First-principles data

Crystal	System	Method	Conduction band minimum below the vacuum level [eV]
tin monoxide (SnO)	two-dimensional structure, in-plane uniaxial ε = +2%, ⊥ shortest lattice translation	WC	3.02
lead chloride (PbCl2)	two-dimensional structure, uniaxial ε = +0.5% along the shortest lattice translation	PBE	4.46